At the MACE-MPA-0 (machine-learned potential) level, tetragonal Sr4HfTiZr2O12 (P4/m) shows a highest Γ-point phonon frequency of the simulation cell of 809.3 1/cm. According to MACE-MPA-0 (machine-learned potential), monoclinic Cd3Ga2GeO8 (Cm) has a highest Γ-point phonon frequency of the simulation cell of 686.0 1/cm. According to GFN1-xTB (tight binding), cubic SiGe7 (P-43m) has a highest Γ-point phonon frequency of the simulation cell of 305.8 1/cm and a ΔE_mix vs. Fd-3m Ge and Fd-3m Si of -19.14 meV atom⁻¹. According to LDA, cubic AlSb (F-43m) has a highest Γ-point phonon frequency of the simulation cell of 344.8 1/cm. According to LDA, cubic Si7Ge (P-43m) has a highest Γ-point phonon frequency of the simulation cell of 508.6 1/cm and a ΔE_mix vs. Fd-3m Si and Fd-3m Ge of 4.206 meV atom⁻¹. At the MACE-MPA-0 (machine-learned potential) level, orthorhombic ThAlPt2 (Cmcm) shows a highest Γ-point phonon frequency of the simulation cell of 266.6 1/cm. At the MACE-MPA-0 (machine-learned potential) level, orthorhombic Na2LiN3O6 (Imm2) shows a highest Γ-point phonon frequency of the simulation cell of 1320 1/cm and a NaNO2–LiNO2 mixing energy (Imm2 endmembers as reference) of 10.35 meV atom⁻¹. According to PBEsol, cubic K2AgInCl6 (Fm-3m) has a highest Γ-point phonon frequency of the simulation cell of 293.5 1/cm. At the PET-OMAD-S (machine-learned potential) level, trigonal In3AlB2N6 (P31m) shows a highest Γ-point phonon frequency of the simulation cell of 1038 1/cm. At the LDA level, orthorhombic Al3InN4 (Pmmm) shows a highest Γ-point phonon frequency of the simulation cell of 744.7 1/cm. According to MACE-MPA-0 (machine-learned potential), NaSrPbLaTi4O12 (P-42m) has a highest Γ-point phonon frequency of the simulation cell of 789.4 1/cm. At the PBEsol level, a sheet of Al3GaN4 shows a highest Γ-point phonon frequency of the simulation cell of 878.9 1/cm.